Computed values

| Crystal | System | Theory | Remark | ⁷¹Ga C_Q [MHz] | EFG asymmetry parameter η |
|---|---|---|---|---|---|
| underdense amorphous InGaZnO4 of density 5.53 g/cm³ | Ga atom (bonded to 4 O; to 5 O without the defect; 2.22 Å from the defect) at an O vacancy (charge 0; the missing O was bonded to 3 In and 1 Ga; nearest metals In at 2.2 Å, Ga at 2.2 Å, In at 2.4 Å, In at 2.8 Å and In at 3.0 Å) | DFT-r2SCAN | such values missed their lab check; a learned potential made the glass | 12.5 | 0.83 |
| amorphous Ga2O3 | Ga atom (bonded to 4 O; to 5 O without the defect; 2.66 Å from the defect) at interstitial H (charge +1; as a hydroxyl; nearest metals Ga at 2.4 Å, Ga at 2.4 Å, Ga at 2.7 Å, Ga at 2.7 Å and Ga at 2.7 Å) | DFT-r2SCAN | such values missed their lab check; a learned potential made the glass | 18.6 | 0.34 |